Simulation summary

* amorphous HfO2 surface with an OH density of 6.7 nm⁻², reaction butanal → C4H7O* + H* (as an enolate), supercell area of 1.19 nm²: r²SCAN+rVV10 (remark: one patch of a glass that a learned potential made) QTAIM charge of the reacting Hf atom at the transition state 2.74 e, QTAIM charge of the reacting C atom at the transition state -0.17 e, QTAIM charge of the reacting H atom at the transition state 0.44 e